First-principles data

Q: What does r2SCAN give for tetragonal Fe₂ZnPb₃Ag₆S₁₂ (103) (No. 82)?
A: The surface energy is 0.4 J/m^2.

Q: What does Boltzmann equation in r2SCAN give for monoclinic CdMg₃O₄ (No. 8)?
A: The proportion of κ_L due to wave-like phonon tunnelling at 300 K (Boltzmann equation, r2SCAN) is 1.00 %, the ratio of κ_L in the most conductive direction to that in the least conductive at 300 K (Boltzmann transport, r²SCAN) is 1.58, the lattice thermal conductivity along the least conductive direction at 300 K (BTE, r2SCAN) is 18.00 W/mK, the average frequency-normalised phonon broadening at 300 K at the r2SCAN level is 0.7 % and the r2SCAN BTE lattice thermal conductivity at 300 K, averaged over x, y and z is 21.80 W/mK.

Task: estimate the r2SCAN result for Sc2PbS (R3m).
Answer: volume 21 Å3/atom

Q: What does the Boltzmann equation for a metal (on r2SCAN's electron-phonon coupling, with PBEsol's spin-orbit correction) give for tetragonal ThY₄N₅ (No. 87)?
A: The electron mean free path λ (300 K) is 13.6 nm, the phonon-limited electrical resistivity at 300 K is 18.02 μΩ-cm, the r2SCAN resistivity of a square wire of width 8 nm at 300 K, including any spin-orbit correction is 40.3 μΩ-cm, the Drude relaxation time at 300 K (r2SCAN, with any spin-orbit correction) is 16.4 fs, the maximum-to-minimum directional resistivity ratio from r2SCAN with any spin-orbit coupling correction is 1.03 and the ρ_ph(300 K) along the best-conducting direction (r2SCAN, SOC-corrected where applicable) is 17.63 μΩ-cm.

Task: estimate the r2SCAN result for rock-salt scandium bismuthide (No. 225).
Answer: volume 27 Å3/atom

Q: What does r2SCAN give for monoclinic Er₂Te₄O₁₁ (001) (No. 15) (remark: 4f levels left out)?
A: The VBM depth below vacuum is 5.7 eV.

Q: What does r2SCAN, quasi-harmonic to first order give for cubic Fe₄ZrHf (No. 216)?
A: The direction-averaged linear expansion coefficient α_L(300 K) computed with the r2SCAN functional is 7.93 ppm/K, the mean α_L (r²SCAN, 300–1000 K) is 8.4 ppm/K, the mode-averaged Grüneisen parameter at 300 K calculated with the r²SCAN functional is 1.29 and the (∂P/∂T)_V at 300 K (r2SCAN) is 3.40 MPa/K.

Q: What does r2SCAN give for tetragonal BeCuPd₂ (102) (No. 123)?
A: The WF is 4.8 eV.

Task: estimate the r2SCAN+rVV10 result for Cu3TaTeSe2S (Cm).
Answer: calculated Kane parameter E_p for the transition across the lowest direct bandgap 0.05 eV

Q: What does r2SCAN give for galena (lead sulfide)?
A: The enthalpy of formation is -0.7 eV/atom.
In the lab, PbS (Fm-3m) shows a formation enthalpy of -100.42 kJ/mol (galena, 298 K).

Task: estimate the Boltzmann equation in the hybrid HSE06, with Cu's mass set to 300 result for 3R-copper indium oxide (temperature: 300, mass of: Cu, mass: 300.0).
Answer: average κ_L at 300 K (HSE06 BTE, one element's mass modified) 26.18 W/mK, largest principal value of the HSE06 BTE lattice thermal conductivity tensor at 300 K after mass substitution on one element 36.65 W/mK, phonon thermal conductivity κ_ph in the lowest-κ direction at 300 K, from the Boltzmann equation with the HSE06 hybrid functional and a modified mass for one element 20.94 W/mK, κ_ph along the most conductive direction divided by κ_ph along the least conductive at 300 K (Peierls–Boltzmann equation, HSE06, one element's mass artificially changed) 1.75, directionally averaged lattice thermal conductivity of the isotopically pure crystal at 300 K from the Boltzmann transport equation using HSE06, with an altered atomic mass for one element 28.01 W/mK and average phonon linewidth-to-frequency ratio at 300 K from the HSE06 Boltzmann transport equation with the mass of one element altered 1.06 %

Q: What does PBEsol give for hexagonal Bi₂CoLu₆ (No. 189)?
A: The density is 11.38 g/cm³, the E_hull (compound itself excluded from the hull) is 6 meV/atom and the density of states at the Fermi level is 1.09 per eV per atom.

Q: What does r2SCAN give for orthorhombic WUO₅ (No. 17)?
A: The volume is 14 Å3/atom.

Task: estimate the Meep, on r2SCAN with the gap of HSE06 result for BaBe3O4 (P-62c).
Answer: 248 nm extinction ratio as a wire-grid polarizer 0.1 dB and pass-axis transmittance of the wire grid at 248 nm 99 %

Q: What does r2SCAN give for tetragonal Ta₅Se₄ (No. 87)?
A: The density is 12.16 g/cm³, the E_hull (compound itself excluded from the hull) is 133 meV/atom, the crystal binding energy relative to isolated atoms is 6.10 eV/atom and the density of states at the Fermi level is 0.47 per eV per atom.

Q: What does r2SCAN+U, at 300 K with vibrations give for beta-nickel oxalate?
A: The mean atomic volume at T = 300 K including lattice vibrations from r2SCAN with a Hubbard U correction is 10.04 Å3/atom.

Task: estimate the r2SCAN result for D019 YAl3 (P63/mmc).
Answer: volume 20 Å3/atom

Q: What does strained cells' levels (r2SCAN, without spin-orbit coupling) give for tetragonal Cd₂TeSe (No. 115)?
A: The valence-band deformation potential is 2.0 eV.

Task: estimate the AMSET without the carriers' screening of phonons (r2SCAN's bands fitted to HSE06's, with spin-orbit coupling) result for orthorhombic Al₂MgSiN₄ (No. 31) (temperature: 900, bands: hse06, carriers: holes, doping: 19).
Answer: AMSET hole drift mobility at T = 900 K 2 cm²/Vs, μ_h (AMSET, 900 K, second-best axis) 1 cm²/Vs, relative contribution of polar optical phonons to hole scattering in the pure crystal at 900 K 83 %, 1/τ_POP (holes, pure crystal, 900 K) 323.1 per ps, μ_h (p = 10¹⁹ cm⁻³, 900 K, AMSET) 1 cm²/Vs and AMSET electrical conductivity at 900 K for a hole concentration of 10¹⁹ cm⁻³ 2 S/cm

Q: What does r2SCAN give for tetragonal VSnO₄ (No. 109)?
A: The enthalpy of formation is -2.2 eV/atom.

Q: What does r2SCAN give for hexagonal In₃MgY₅ (No. 193) (remark: the magnetic order is undecided)?
A: The net magnetization is 0.1 μB per atom.

Task: estimate the r2SCAN result for TmIr3B2 (P6/mmm).
Answer: density 16.08 g/cm³, E_hull (compound itself excluded from the hull) 4 meV/atom and density of states at the Fermi level 0.28 per eV per atom

Task: estimate the HSE06 result for monoclinic TaNdCa₂O₆ (No. 4) (remark: 4f moments left out).
Answer: net magnetization 0.0 μB per atom

Q: What does r2SCAN give for orthorhombic Ti₂ZrPb₃O₉ (No. 25)?
A: The density is 7.75 g/cm³, the E_hull (compound itself excluded from the hull) is 23 meV/atom and the crystal binding energy relative to isolated atoms is 5.86 eV/atom.

Task: estimate the r2SCAN+U result for monoclinic Nb₂MnMg₂O₈ (No. 15).
Answer: r2SCAN+U BTE phonon MFP at 50% thermal conductivity accumulation at 300 K 27.4 nm and relative weight of four-phonon processes in the scattering of heat-conducting phonons at 300 K (r2SCAN+U Boltzmann transport) 6.1 %

Q: What does HSE06 give for monoclinic SrMo₂O₁₆P₄ (No. 14)?
A: The calculated energy gap is 3.2 eV.

Task: estimate the AMSET without the carriers' screening of phonons (r2SCAN's bands fitted to HSE06's, with spin-orbit coupling) result for natisite-type lithium titanium silicate.
Answer: relative contribution of polar optical phonons to hole scattering in the pure crystal at 300 K 100 %, p-type power factor anisotropy at 300 K (AMSET, best-axis peak over worst-axis value at the same doping) 2.6, p-type PF_max (AMSET, best axis, 300 K) 0.8 μW/(cm K²), AMSET electrical conductivity at 300 K for a hole concentration of 10¹⁹ cm⁻³ 4 S/cm and μ_h (p = 10¹⁹ cm⁻³, 300 K, AMSET) 3 cm²/Vs

Q: What does HSE06 give for tetragonal SnMg₂SiP₄ (No. 82)?
A: The calculated smallest direct gap is 2.32 eV.

Q: What does r2SCAN+rVV10 give for MgCd2Te3 (Imm2)?
A: The volume is 34 Å3/atom.

Q: What does r2SCAN+rVV10 give for rhombohedral Cd₂TeS (No. 160)?
A: The net magnetization is 0.0 μB per atom.

Task: estimate the r2SCAN result for cubic InNi₆Sc₁₂ (No. 204).
Answer: volume 19 Å3/atom

Q: What does r2SCAN give for hexagonal Sn₃Zr₅B (101̄0) (No. 193)?
A: The surface energy is 1.4 J/m^2.